Computed values

| crystal | space group | method | net spin moment [μB per atom] | observed |
|---|---|---|---|---|
| monoclinic OTi | - | r2SCAN meta-GGA | 0.00 | - |
| Cl3Ti | C2/c, monoclinic | r2SCAN+U+rVV10 | 0.00 | - |
| Fe2O7P2 | P-1, triclinic | r2SCAN+U | 0.00 | - |
| YbSiTe3 | R-3 | r2SCAN+rVV10 | 0.00 | - |
| Co5LaP3 | Cmcm, orthorhombic | r2SCAN meta-GGA | 0.36 | - |
| Hf2S6U | C2/m, monoclinic | r2SCAN+rVV10 | 0.22 | - |
| Cl8Mg3V | R-3m, rhombohedral | r2SCAN+U+rVV10 | 0.00 | - |
| MgO20V8 | Pm, monoclinic | r2SCAN+U+rVV10 | 0.07 | - |
| Ba2InIr | Cm, monoclinic | r2SCAN+rVV10 | 0.08 | - |
| TaFeAs | Pnma | r2SCAN meta-GGA | 0.00 | - |
| L12 Pt3V | - | r2SCAN meta-GGA | 0.34 | saturation moment per atom = 0.0253 μB (Cu3Au type, atomically ordered) |
| AsMnV | P4/nmm, tetragonal | r2SCAN meta-GGA | 0.00 | - |
| BrFeHO | C2/m, monoclinic | r2SCAN+U+rVV10 | 0.00 | - |
| CsCuUTe3 | Cmcm | r2SCAN+rVV10 | 0.00 | - |
| NiRhF6 | R-3 | r2SCAN+U | 0.38 | - |
| GdO2 | C2/m, monoclinic | r2SCAN meta-GGA | 0.00 | - |
| Ce2Pd2Pb | P4/mbm | r2SCAN meta-GGA | 0.00 | - |
| CrCuMnO4 | Imma, orthorhombic | r2SCAN meta-GGA | 0.00 | - |
| Rb2Ni(H2P2O7)2·2H2O | P-1 | r2SCAN+U | 0.06 | - |
| O15Rh5Sr6 | R32, rhombohedral | r2SCAN meta-GGA | 0.00 | - |
| C6Ta5V | C2/m, monoclinic | r2SCAN meta-GGA | 0.00 | - |
| TeV | P4/nmm, tetragonal | r2SCAN+rVV10 | 0.00 | - |
| C14H14CoN2O8 | P-1 | r2SCAN+rVV10 | 0.00 | - |
| Cl8Cu2TeTl | P-1, triclinic | r2SCAN+rVV10 | 0.08 | - |
| IrNiSr6 | C2/m, monoclinic | r2SCAN+rVV10 | 0.01 | - |
| Cu4Ge2NiS7 | C2, monoclinic | r2SCAN meta-GGA | 0.00 | - |
| Ba5O11Ru2 | C2/c, monoclinic | r2SCAN meta-GGA | 0.00 | - |
| Ca2ScRuO6 | P21/c | r2SCAN meta-GGA | 0.00 | - |
| 1T-CrSe2 | - | r2SCAN+rVV10 | 0.77 | - |
| CoNiTe2 | Ibam, orthorhombic | r2SCAN+rVV10 | 0.00 | - |
| BaGaPtSr | R3m, rhombohedral | r2SCAN+rVV10 | 0.04 | - |
| AgPdBr4 | C2/c | r2SCAN+rVV10 | 0.00 | - |